Simulation summary

DFT-r2SCAN run on ReBa2H7 (space group Cm), (001) in-plane biaxial strain of -1.6% finished: longest Re bond length in the first coordination shell = 1.787 Å, strain perpendicular to the (001) plane = 1.230 %